Simulation summary

Calculations on orthorhombic CaCu₂S₂ [Pnma, #62] with r2SCAN yield a volume of 17.0 Å³/atom.